Calculated properties

Compound & Symmetry & Case & Functional & Remark & Result \\
\hline
Cu3PSe2S2 & C2 & temperature: 300 & DFT-HSE06 & - & highest principal lattice thermal conductivity at 300 K from the Peierls–Boltzmann equation with the HSE06 hybrid functional 2.59 W/mK; average isotopically pure lattice thermal conductivity at 300 K (BTE, HSE06) 2.25 W/mK; relative contribution of four-phonon processes to the scattering of heat-carrying modes at 300 K, from the Boltzmann transport equation with HSE06 13.0 %; phonon MFP at 50% of cumulative κ$_L$ at 300 K from the HSE06 Boltzmann transport equation 61.0 nm; lattice contribution to the a-axis thermal conductivity at 300 K (HSE06 + BTE) 2.59 W/mK; lattice thermal conductivity κ$_b$ at 300 K from HSE06 BTE calculations 1.91 W/mK \\
tetragonal LiGdCl$_4$ & I4$_1$/a & temperature: 300 & DFT-HSE06 & without scattering by spins & highest principal lattice thermal conductivity at 300 K from the Peierls–Boltzmann equation with the HSE06 hybrid functional 1.53 W/mK; average isotopically pure lattice thermal conductivity at 300 K (BTE, HSE06) 1.44 W/mK; lattice contribution to the a-axis thermal conductivity at 300 K (HSE06 + BTE) 1.38 W/mK; lattice thermal conductivity κ$_b$ at 300 K from HSE06 BTE calculations 1.38 W/mK; BTE-predicted c-direction phonon thermal conductivity κ$_{ph}$ at 300 K in HSE06 1.53 W/mK \\
BaGa(BO3)F2 & P63/m & - & DFT-HSE06 & - & highest principal lattice thermal conductivity at 300 K from the Peierls–Boltzmann equation with the HSE06 hybrid functional 1.62 W/mK \\
cubic CuCo$_4$GaSe$_8$ & F$\bar{4}$3m & - & DFT-HSE06 & - & highest principal lattice thermal conductivity at 300 K from the Peierls–Boltzmann equation with the HSE06 hybrid functional 13.77 W/mK \\
tetragonal CuBe$_2$GaTe$_4$ & I$\bar{4}$2m & temperature: 300 & DFT-HSE06 & - & highest principal lattice thermal conductivity at 300 K from the Peierls–Boltzmann equation with the HSE06 hybrid functional 19.62 W/mK; average isotopically pure lattice thermal conductivity at 300 K (BTE, HSE06) 19.73 W/mK; relative contribution of four-phonon processes to the scattering of heat-carrying modes at 300 K, from the Boltzmann transport equation with HSE06 10.8 %; phonon MFP at 50% of cumulative κ$_L$ at 300 K from the HSE06 Boltzmann transport equation 188.6 nm; lattice contribution to the a-axis thermal conductivity at 300 K (HSE06 + BTE) 19.62 W/mK; lattice thermal conductivity κ$_b$ at 300 K from HSE06 BTE calculations 19.62 W/mK \\
trigonal CdZn$_4$O$_5$ & P3m1 & - & DFT-HSE06 & - & highest principal lattice thermal conductivity at 300 K from the Peierls–Boltzmann equation with the HSE06 hybrid functional 19.19 W/mK \\
orthorhombic Ti$_3$GeO$_8$ & C222 & - & DFT-HSE06 & - & highest principal lattice thermal conductivity at 300 K from the Peierls–Boltzmann equation with the HSE06 hybrid functional 13.18 W/mK \\
Ga3AlN4 & Pm & - & DFT-HSE06 & - & highest principal lattice thermal conductivity at 300 K from the Peierls–Boltzmann equation with the HSE06 hybrid functional 167.75 W/mK; ratio of polycrystalline to single-crystal lattice thermal conductivity for 50 nm grains at 300 K in HSE06 16.3 % \\
cubic Ga$_3$AlP$_4$ & P$\bar{4}$3m & temperature: 300 & DFT-HSE06 & - & highest principal lattice thermal conductivity at 300 K from the Peierls–Boltzmann equation with the HSE06 hybrid functional 62.93 W/mK; average isotopically pure lattice thermal conductivity at 300 K (BTE, HSE06) 65.19 W/mK; relative contribution of four-phonon processes to the scattering of heat-carrying modes at 300 K, from the Boltzmann transport equation with HSE06 8.8 %; phonon MFP at 50% of cumulative κ$_L$ at 300 K from the HSE06 Boltzmann transport equation 883.4 nm; lattice contribution to the a-axis thermal conductivity at 300 K (HSE06 + BTE) 62.93 W/mK; lattice thermal conductivity κ$_b$ at 300 K from HSE06 BTE calculations 62.93 W/mK \\
ZnAlSbTe & R3m & - & DFT-HSE06 & - & highest principal lattice thermal conductivity at 300 K from the Peierls–Boltzmann equation with the HSE06 hybrid functional 16.05 W/mK \\
fergusonite YNbO4 & C2/c & - & DFT-HSE06 & - & highest principal lattice thermal conductivity at 300 K from the Peierls–Boltzmann equation with the HSE06 hybrid functional 5.35 W/mK \\
LuOF & P21/c & - & DFT-HSE06 & - & highest principal lattice thermal conductivity at 300 K from the Peierls–Boltzmann equation with the HSE06 hybrid functional 8.83 W/mK \\